DFT results

According to r2SCAN, an O atom (bonded to 2 Ga and 1 Zn; to 1 In, 1 Ga and 1 Zn without the defect; 2.76 Å from the defect) at interstitial H (charge -1; as a hydroxyl; nearest metals Zn at 2.3 Å, Ga at 2.3 Å, In at 2.6 Å, Ga at 2.7 Å and Ga at 3.2 Å) in InGaZnO$_4$ with an amorphous structure (remark: not checked against measurements; a learned potential made the glass; it may ionize in a larger cell; metals trap two of the electrons, and in HSE06 such forms are almost never as stable as charge +1; includes a lasting rearrangement of the glass; without the cell's charged background, about 0.2 eV higher per unit of positive charge; with the core hole its sign may differ) has an initial-state O 1s core-level binding energy shift relative to the O average in the defect-free film of 0.18 eV and an initial-state O 1s core-level binding energy shift relative to the same atom in the defect-free structure of 0.30 eV.